Computed values

Formula & Symmetry & Method & Result \\
\hline
monoclinic Cs$_2$PaI$_4$Br$_2$ & C2/m & r²SCAN+rVV10 & average QTAIM atomic volume of Cs 40.6 Å3; average QTAIM atomic volume of Pa 21.6 Å3; average QTAIM atomic volume of I 51.1 Å3; average QTAIM atomic volume of Br 40.8 Å3 \\
tetragonal FeNi$_2$Au & I4/mmm & r²SCAN & average QTAIM atomic volume of Fe 10.5 Å3; average QTAIM atomic volume of Ni 11.3 Å3; average QTAIM atomic volume of Au 17.6 Å3 \\
monoclinic K$_2$Cr$_2$GeSe$_6$ & C2/m & r²SCAN+rVV10 & average QTAIM atomic volume of K 22.0 Å3; average QTAIM atomic volume of Cr 10.7 Å3; average QTAIM atomic volume of Ge 13.0 Å3; average QTAIM atomic volume of Se 31.8 Å3 \\
CsRbHg2Cl6 & C2/c & r²SCAN+rVV10 & average QTAIM atomic volume of Cs 38.7 Å3; average QTAIM atomic volume of Rb 28.0 Å3; average QTAIM atomic volume of Hg 22.8 Å3; average QTAIM atomic volume of Cl 33.4 Å3 \\
orthorhombic Na$_2$ReH$_9$ & Pnma & r²SCAN & average QTAIM atomic volume of Na 9.5 Å3; average QTAIM atomic volume of Re 13.3 Å3; average QTAIM atomic volume of H 8.6 Å3 \\
hexagonal Mg$_3$PdCu$_2$In$_3$ & P$\bar{6}$2m & r²SCAN & average QTAIM atomic volume of Mg 6.2 Å3; average QTAIM atomic volume of Pd 28.8 Å3; average QTAIM atomic volume of Cu 19.8 Å3; average QTAIM atomic volume of In 25.5 Å3 \\
orthorhombic CaLaCu$_4$ & Immm & r²SCAN & average QTAIM atomic volume of Ca 14.2 Å3; average QTAIM atomic volume of La 22.8 Å3; average QTAIM atomic volume of Cu 20.8 Å3 \\
trigonal AgMnSbCl$_6$ & P$\bar{3}$1c & r²SCAN+U+rVV10 & average QTAIM atomic volume of Ag 19.6 Å3; average QTAIM atomic volume of Mn 11.2 Å3; average QTAIM atomic volume of Sb 18.6 Å3; average QTAIM atomic volume of Cl 28.9 Å3 \\
tetragonal ScCo$_8$ & I4/mmm & r²SCAN & average QTAIM atomic volume of Sc 9.5 Å3; average QTAIM atomic volume of Co 12.0 Å3 \\
tetragonal BaCoZnGa$_2$ & P4/mmm & r²SCAN & average QTAIM atomic volume of Ba 25.9 Å3; average QTAIM atomic volume of Co 15.7 Å3; average QTAIM atomic volume of Zn 19.5 Å3; average QTAIM atomic volume of Ga 21.3 Å3 \\
triclinic TlRe$_6$Se$_8$Cl$_3$ & P$\bar{1}$ & r²SCAN & average QTAIM atomic volume of Tl 33.3 Å3; average QTAIM atomic volume of Re 14.1 Å3; average QTAIM atomic volume of Se 28.7 Å3; average QTAIM atomic volume of Cl 28.9 Å3 \\
tetragonal YTi$_2$Co$_3$ & P4/mmm & r²SCAN & average QTAIM atomic volume of Y 15.1 Å3; average QTAIM atomic volume of Ti 10.2 Å3; average QTAIM atomic volume of Co 18.4 Å3 \\
orthorhombic TaO(PO$_4$) (tantalum oxyphosphate) & Pnma & r²SCAN & average QTAIM atomic volume of Ta 8.9 Å3; average QTAIM atomic volume of P 2.7 Å3; average QTAIM atomic volume of O 16.5 Å3 \\
TiAs & P63/mmc & r²SCAN & average QTAIM atomic volume of Ti 10.3 Å3; average QTAIM atomic volume of As 24.2 Å3 \\
Tl3Tm2ScS6 & C2/m & r²SCAN & average QTAIM atomic volume of Tl 28.9 Å3; average QTAIM atomic volume of Tm 14.4 Å3; average QTAIM atomic volume of Sc 10.4 Å3; average QTAIM atomic volume of S 28.4 Å3 \\
C18H10BF2N3 & P-1 & r²SCAN+rVV10 & average QTAIM atomic volume of C 10.0 Å3; average QTAIM atomic volume of H 6.4 Å3; average QTAIM atomic volume of B 1.2 Å3; average QTAIM atomic volume of N 16.0 Å3; average QTAIM atomic volume of F 15.9 Å3 \\
MgTiCoPt & F-43m & r²SCAN & average QTAIM atomic volume of Mg 5.0 Å3; average QTAIM atomic volume of Ti 9.8 Å3; average QTAIM atomic volume of Co 16.6 Å3; average QTAIM atomic volume of Pt 26.9 Å3 \\
tetragonal ordered Hg$_{0.5}$Zn$_{0.5}$Te & P$\bar{4}$m2 & r²SCAN+rVV10 & average QTAIM atomic volume of Hg 29.1 Å3; average QTAIM atomic volume of Zn 17.3 Å3; average QTAIM atomic volume of Te 39.3 Å3 \\
rhombohedral Cs$_3$Ac$_3$PuO$_8$ & R$\bar{3}$m & r²SCAN+U & average QTAIM atomic volume of Cs 34.6 Å3; average QTAIM atomic volume of Ac 23.6 Å3; average QTAIM atomic volume of Pu 17.1 Å3; average QTAIM atomic volume of O 17.9 Å3 \\
PbTi(PO4)2 & C2/c & r²SCAN & average QTAIM atomic volume of Pb 22.5 Å3; average QTAIM atomic volume of Ti 6.7 Å3; average QTAIM atomic volume of P 2.8 Å3; average QTAIM atomic volume of O 15.4 Å3 \\
rhombohedral Sr$_2$YNi$_9$ & R$\bar{3}$m & r²SCAN & average QTAIM atomic volume of Sr 16.2 Å3; average QTAIM atomic volume of Y 14.5 Å3; average QTAIM atomic volume of Ni 14.6 Å3 \\
orthorhombic KNa$_4$GeAs$_3$ & Pnma & r²SCAN+rVV10 & average QTAIM atomic volume of K 23.4 Å3; average QTAIM atomic volume of Na 10.6 Å3; average QTAIM atomic volume of Ge 23.5 Å3; average QTAIM atomic volume of As 47.5 Å3 \\
monoclinic Cs$_6$I$_2$Br$_3$ & C2/m & r²SCAN+rVV10 & average QTAIM atomic volume of Cs 46.7 Å3; average QTAIM atomic volume of I 64.5 Å3; average QTAIM atomic volume of Br 50.2 Å3 \\
rhombohedral GeSe (germanium selenide) & R3m & r²SCAN & average QTAIM atomic volume of Ge 19.7 Å3; average QTAIM atomic volume of Se 28.0 Å3 \\